compound, space group, system, method, remark, "shortest Ti–Te bond length, q = +4 [Å]", "shortest Ti–As bond length, q = 0 [Å]", "shortest Ti–Te bond length, q = -4 [Å]"
α-As2Te3, C2/m, interstitial Ti, HSE06, this charge state isn't settled, 2.61, 2.63, 2.59